[vdW-DF3-opt1] MgHgTe2 (P-4m2), -1% biaxial strain in the (001) plane: calculated band-gap energy = 0.55 eV
[HSE] Rb4MgP2 (R-3m), on the lattice of Rb4CdP2: calculated band-gap energy = 1.02 eV